First-principles data

At the HSE06 ΔSCF on r2SCAN geometries level, the vacancy-fluorine pair (V_Sn–F_O) in alpha-stannous oxide (charge -1, atom: F with 3 Sn at 2.27 to 2.34 Å and 4 O at 2.62 to 2.86 Å, part of the defect) (remark: such values missed their lab check, which had only other elements) shows a core-level F 1s binding-energy shift (relative to F on O's site at charge +1) of -0.80 eV.
At the PBEsol ΔSCF on r2SCAN+rVV10 geometries level, an F atom (in C5HF6O2; bonded to C; one of 6 alike) of reacted hexafluoroacetylacetone (enol) (split into C5HF6O2 (on N and Si) and H (on N)) on clean β-Si3N4(0001) slab (adsorbate coverage of 0.67 per nm²) (remark: not checked against measurements; the surface is metastable, as it has a lower form; other products may be lower) shows a core-level F 1s binding-energy shift (relative to F bonded to C in gaseous Hhfac, a mean over 6 such atoms) of -1.38 eV.
According to PBEsol ΔSCF on r2SCAN geometries, the yttrium-sodium pair (Y_Ca–Na_Ca) in fluorite calcium difluoride (charge 0, atom: F with 1 Y at 2.23 Å, 2 Ca at 2.36 to 2.37 Å and 1 Na at 2.52 Å, 2.2 Å from the defect) (remark: such values missed their lab check, which had only other elements) has a core-level F 1s binding-energy shift (relative to the perfect crystal) of 0.19 eV.
According to RPBE ΔSCF on r2SCAN+rVV10 geometries, an F atom (bonded to C; F-C 1.35 Å; one of 3 alike) of intact adsorbed hexafluoroacetylacetone (enol) on bare C54-TiSi2(001) (coverage 0.64 per nm²) (remark: not checked against measurements; the thin slab distorts; the surface is metastable, as it has a lower form) has a core-level F 1s binding-energy shift (relative to F bonded to C in gaseous Hhfac, F-C 1.35 Å, after adding the adsorbate-free surface's work function) of -2.54 eV.
According to HSE06 ΔSCF on r2SCAN+rVV10 geometries, an F atom (in F3Si; bonded to Si; one of 3 alike) of reacted SiF4 (split into F3Si (on O) and F (on In)) on In2O3(111) (bixbyite, clean surface) (adsorbate coverage of 0.56 per nm²) (remark: not checked against measurements; other products may be lower) has a core-level F 1s binding-energy shift (relative to F bonded to Si in gaseous SiF4) of -2.37 eV.
According to r2SCAN ΔSCF on r2SCAN+rVV10 geometries, an F atom (in a molecule with no bond to the surface; bonded to C; F-C 1.31 Å; one of 4 alike) of intact adsorbed hexafluorobutadiene on non-crystalline Al2O3 carrying 7.2 OH per nm² of surface (adsorbate coverage of 0.90 per nm²) (remark: not checked against measurements; one small patch, and a learned potential made the glass; the surface is metastable, as it has a lower form) has a core-level F 1s binding-energy shift (relative to F bonded to C in gaseous C4F6, F-C 1.31 Å) of -1.28 eV, an initial-state part of the F 1s shift (relative to F bonded to C in gaseous C4F6, F-C 1.31 Å) of -0.19 eV and a final-state (screening) part of the F 1s shift (relative to F bonded to C in gaseous C4F6, F-C 1.31 Å) of -1.09 eV.
At the r2SCAN ΔSCF on r2SCAN+rVV10 geometries level, an F atom (bonded to Ge of the surface; accepting an H bond from O) of reacted XeF2 (split into Xe (with no bond to the surface) and 2 × F (on Ge)) on (2×1)-reconstructed Ge(100) surface with one Ge–OH and one Ge–H per dimer, all Ge–OH on the same side of the row (adsorbate coverage of 0.78 per nm²) (remark: not checked against measurements; other products may be lower) shows a core-level F 1s binding-energy shift (relative to F bonded to Xe in gaseous XeF2) of -2.38 eV, an initial-state part of the F 1s shift (relative to F bonded to Xe in gaseous XeF2) of -0.56 eV and a final-state (screening) part of the F 1s shift (relative to F bonded to Xe in gaseous XeF2) of -1.82 eV.
According to PBEsol ΔSCF on r2SCAN geometries, the tin-fluorine pair (Sn_Ga–F_O) in beta-gallia [C2/m] (charge 0, on the O site with 3 Ga at 1.84 to 1.94 Å and the Ga site with 6 O at 1.94 to 2.07 Å, atom: F with 2 Ga at 1.90 to 2.02 Å and 2 O at 2.45 to 2.47 Å, part of the defect) (remark: such values missed their lab check, which had only other elements) has a core-level F 1s binding-energy shift (relative to F on O's site at charge +1) of -1.38 eV.
At the HSE06 ΔSCF on r2SCAN+rVV10 geometries level, an F atom (bonded to 3 Mg of the surface; accepting an H bond from O) of reacted CF2 (split into CHFO (with OH from the slab, with no bond to the surface) and F (on Mg)) on hydroxylated MgO(111) substrate with 13.1 × 10¹⁴ bridging OH groups/cm² (adsorbate coverage of 1.09 per nm²) (remark: not checked against measurements; other products may be lower) shows a core-level F 1s binding-energy shift (relative to F bonded to C in gaseous CF2) of -6.93 eV.
At the r2SCAN ΔSCF on r2SCAN+rVV10 geometries level, an F atom (bonded to S, and to Zr of the surface) of intact adsorbed SF6 on clean monoclinic ZrO2(-111) surface (adsorbate coverage of 0.75 per nm²) (remark: not checked against measurements; less sure, as electrons probably drifted into a level that the hole pulls down) shows a core-level F 1s binding-energy shift (relative to F bonded to S in gaseous SF6) of -0.81 eV and a final-state (screening) part of the F 1s shift (relative to F bonded to S in gaseous SF6) of -1.63 eV.
At the r2SCAN ΔSCF on r2SCAN+rVV10 geometries level, an F atom (bonded to Mo, and to 2 La of the surface; one of 2 alike) of intact adsorbed MoF6 on clean hexagonal La2O3(0001) (adsorbate coverage of 0.83 per nm²) (remark: not checked against measurements; partly dissociated, with a bond stretched by over 18%; at best metastable, as a reacted form is lower; a bond of the surface opens; a little less sure, as it converged slowly) shows a core-level F 1s binding-energy shift (relative to F bonded to Mo in gaseous MoF6) of -4.03 eV and a final-state (screening) part of the F 1s shift (relative to F bonded to Mo in gaseous MoF6) of -1.11 eV.
At the PBEsol ΔSCF on r2SCAN+rVV10 geometries level, an F atom (in CF2; bonded to C; one of 2 alike) of reacted CF2 (turned into C2H3F2 (with CH3 from the slab, on Si)) on Si(111) slab with every first-layer Si terminated by a single CH3 (adsorbate coverage of 0.87 per nm²) (remark: not checked against measurements; other products may be lower) shows a core-level F 1s binding-energy shift (relative to F bonded to C in gaseous CF2) of -5.01 eV.